Computed values

Ca3Ag4Zn2 (C2/m)
functional: r2SCAN meta-GGA
bandwidth of hyperbolic dispersion: 0.00 eV
average interband contribution to Im(ε) in the 800–2500 nm range: 33

Sr-Ni-Pd-Ga compound Sr2NiPd4Ga3 (P-4m2)
functional: r2SCAN meta-GGA
bandwidth of hyperbolic dispersion: 0.00 eV
average interband contribution to Im(ε) in the 800–2500 nm range: 38

La3Pd4Al2 (C2/m)
functional: r2SCAN meta-GGA
bandwidth of hyperbolic dispersion: 0.00 eV
average interband contribution to Im(ε) in the 800–2500 nm range: 41

calcium palladium arsenide (CaPd2As2) (I4/mmm)
functional: r2SCAN meta-GGA
bandwidth of hyperbolic dispersion: 0.16 eV
average interband contribution to Im(ε) in the 800–2500 nm range: 16

Ti-Nb-Au compound TiNb2Au (P4/mmm)
functional: r2SCAN meta-GGA
bandwidth of hyperbolic dispersion: 0.00 eV
average interband contribution to Im(ε) in the 800–2500 nm range: 55

strontium palladium silver germanide (Sr2Pd4AgGe3) (P-4m2)
functional: r2SCAN meta-GGA
bandwidth of hyperbolic dispersion: 0.00 eV
average interband contribution to Im(ε) in the 800–2500 nm range: 33

strontium platinum bromide (Sr2PtBr) (P2_1/m)
functional: r²SCAN+rVV10
bandwidth of hyperbolic dispersion: 0.42 eV
average interband contribution to Im(ε) in the 800–2500 nm range: 8.7

Sc3Ni2Zn4 (C2/m)
functional: r2SCAN meta-GGA
bandwidth of hyperbolic dispersion: 0.00 eV
average interband contribution to Im(ε) in the 800–2500 nm range: 46

Mg-Ga-Sn compound Mg6GaSn2 (Immm)
functional: r2SCAN meta-GGA
bandwidth of hyperbolic dispersion: 0.00 eV
average interband contribution to Im(ε) in the 800–2500 nm range: 5.1

IrPt2Al3 (P4/mmm)
functional: r2SCAN meta-GGA
bandwidth of hyperbolic dispersion: 0.00 eV
average interband contribution to Im(ε) in the 800–2500 nm range: 21

Mg-In compound Mg5In2 (Ibam)
functional: r2SCAN meta-GGA
bandwidth of hyperbolic dispersion: 0.00 eV
average interband contribution to Im(ε) in the 800–2500 nm range: 45

ScZr3Pd12 (P4/mmm)
functional: r2SCAN meta-GGA
bandwidth of hyperbolic dispersion: 0.00 eV
average interband contribution to Im(ε) in the 800–2500 nm range: 6.7